DFT results

According to vdW-DF-C09, a neutral N vacancy (site 3 of 3) in SrLa2P2N6 (P-1) (33-atom cell) has a total magnetic moment per cell of 0.999 μB and a largest single-site spin moment (m_max) of 0.263 μB. At the DFT (r2SCAN) level, a neutral vacancy on the Ga sublattice (V_Ga) (14-fold site) in lutetium gallium oxide (Lu5Ga3O) (Fmmm, No. 69) (36 atoms/cell) shows a mean density of states in a window of roughly ±0.4 eV centred on E_F of 0.568 states/eV per atom. According to optB88-vdW, La5Sb3Br (P63/mcm, No. 193) has a mean density of states in a window of roughly ±0.4 eV centred on E_F of 0.708 states/eV per atom. At the WC level, gold antimonide (Au3Sb2) (P21/c, No. 14) shows a mean density of states in a window of roughly ±0.4 eV centred on E_F of 0.360 states/eV per atom. At the hybrid DFT (HSE06) level, EuBa3H4Cl4 (I4mm, No. 107) shows a calculated energy band gap of 2.77 eV. According to DFT (PBEsol), a (10-10)-oriented surface of palladium telluride (Pd2Te3) (R-3, No. 148) (8.1 Å slab) has a mean density of states in a window of roughly ±0.2 eV centred on E_F of 0.481 states/eV per atom. At the DFT (r2SCAN) level, a neutral vacancy on the N sublattice (V_N) (site 3 of 3) in zirconium niobium nitride (Zr4NbN5) (R-3m, No. 166) (30 atoms/cell) shows a mean density of states in a window of roughly ±0.4 eV centred on E_F of 0.341 states/eV per atom. According to DFT (r2SCAN), a neutral vacancy on the W sublattice (V_W) (site 1 of 2) in tantalum tungsten molybdenum silicide (Ta2W2MoSi10) (Fmm2, No. 42) (45 atoms/cell) has a mean density of states in a window of roughly ±0.4 eV centred on E_F of 0.251 states/eV per atom. According to PBEsol+DMFT, a (110)-oriented surface of manganese iron arsenide (Mn2FeAs) (F-43m, No. 216) (10.0 Å slab) has a largest long-lived d-shell local moment in the paramagnetic state of 3.353 μB and a highest instantaneous on-site magnetic moment of the d electrons of 3.547 μB. According to DFT (r2SCAN), a (001)-oriented surface of CdTl2GeSe4 (I-42m, No. 121) (16.7 Å slab) (remark: doubtful) has a work function φ of 5.41 eV. At the vdW-DF3-opt2 level, a (100)-oriented film of intermetallic Pd2Au6Al (roughly 14 angstroms thick, using the ordered phase's crystallographic axes, outermost gold atoms replaced by copper) shows a mean density of states in a window of roughly ±0.2 eV centred on E_F of 0.335 states/eV per atom. According to HISS, intermetallic Nb3W6TaMo2 (Immm, No. 71) has a calculated energy band gap of 0.00 eV. According to r²SCAN+SOC, rubidium terbium cadmium telluride (RbTbCdTe3) (Cmcm, No. 63) (remark: not the ground state; doubtful) has a largest single-site spin moment (m_max) of 5.771 μB and a maximum absolute site-resolved orbital moment m_orb of 0.414 μB. At the DFT (LDA) level, a Bi atom occupying a Mg lattice site (Bi_Mg) in magnesium carbide (MgC2) (P42/mnm, No. 136) (sublattice concentration 1/16) (remark: doubtful: it includes the strain energy of another functional's geometry) shows a substitutional energy of 4.70 eV. According to HSE12, a (100)-oriented surface of intermetallic MgZrSn (P4/nmm, No. 129) (10.2 Å slab) has a calculated energy band gap of 0.00 eV. According to hybrid DFT (HSE06), a (100)-oriented surface of calcium phosphide (CaP3) (C2/m, No. 12) (7.9 Å slab) has a calculated E_g^dir of 0.445 eV. At the OFR2 level, a Te atom occupying a Br lattice site (Te_Br) in HfCl2Br2 (P2/c, No. 13) (sublattice concentration 1/12) (remark: doubtful: it includes the strain energy of another functional's geometry) shows a substitutional energy of 2.78 eV. At the hybrid DFT (HSE06) level, HfCu2S2Se (C2/m, No. 12) shows a lattice parameter a of 18.78 Å, a cell length b of 3.799 Å, a c of 6.877 Å, a density ρ of 6.119 g/cm^3, a mean nearest-neighbor separation of 2.340 Å and a lattice parameter β (conventional cell) of 96.91 degrees. At the PBEsol+DMFT level, a neutral Ni vacancy (site 2 of 2) in MgNi2AsO6 (R3) (40-atom cell) shows a largest long-lived d-shell local moment in the paramagnetic state of 1.793 μB and a highest instantaneous on-site magnetic moment of the d electrons of 1.867 μB. According to DFT (r2SCAN), a neutral vacancy on the Si sublattice (V_Si) (6-fold site) in nickel silicide (Ni2Si3) (P63/mmc, No. 194) (40 atoms/cell) has a mean density of states in a window of roughly ±0.4 eV centred on E_F of 0.324 states/eV per atom. At the PBEsol+U level, Zn substituting for Al in CaAl2B2O7 (R32) (1 in 8) shows a total magnetic moment per cell of 1 μB and a largest single-site spin moment (m_max) of 0.345 μB. At the r²SCAN+SOC level, a (11-20)-oriented surface of CaSrNF (R3m, No. 160) (10.8 Å slab) shows an EA of 1.56 eV. According to DFT (PBEsol), a Ge atom occupying a Sb lattice site (Ge_Sb) (next to 1 Ga and 3 In) in Ga2In6As5Sb3 (Pm, No. 6) (sublattice concentration 1/6) has a substitutional energy of 0.51 eV. According to DFT (PBEsol), AlCuSeTe (Cc, No. 9) has a ΔH_f of -0.43 eV/atom. According to r²SCAN+rVV10, a neutral Sb-on-In antisite (Sb_In) (site 5 of 5) in Al3In5As6Sb2 (P1, No. 1) (32-atom simulation cell, with respect to the elemental phases) (remark: doubtful: it includes the strain energy of another functional's geometry) has an E_form of 2.11 eV. At the DFT (r2SCAN) level, a neutral W-on-Cr antisite in W5CrN6 (P3m1) (48-atom cell) shows an average nearest-neighbor outward relaxation at the defect site of 0.058 Å and a largest displacement of a host atom of 0.142 Å. According to HSE06+D3, a sheet of CaS2O6 (R3) (2 layers) has a calculated energy band gap of 7.38 eV. At the DFT (r2SCAN) level, intermetallic NbRh (P21/m, No. 11) shows a mean density of states in a window of roughly ±0.2 eV centred on E_F of 0.683 states/eV per atom and a ⟨v_F⟩ of 4.906 10⁵ m/s. At the DFT (PBEsol) level, a (10-10)-oriented surface of AlTa2C MAX phase (P63/mmc, No. 194) (13.3 Å slab) shows a mean density of states in a window of roughly ±0.2 eV centred on E_F of 0.468 states/eV per atom. At the hybrid DFT (HSE06) level, a Ni atom occupying a Pd lattice site (Ni_Pd) (4-fold site) in palladium telluride (Pd3Te4) (I41/amd, No. 141) (sublattice concentration 1/12) (remark: doubtful: it includes the strain energy of another functional's geometry) shows a substitutional energy of 0.66 eV. At the DFT (PBEsol) level, intermetallic PtNi8 (I4/mmm, No. 139) shows a K_0 of 234 GPa. According to DFT (r2SCAN), intermetallic Pt2CuAl (I4/mmm, No. 139) has a lattice parameter a of 4.006 Å and a c of 6.858 Å.